Computed values

[r²SCAN+rVV10] Tl2C2O5 [C2/c]: net magnetic moment μ = 0.00 μB per atom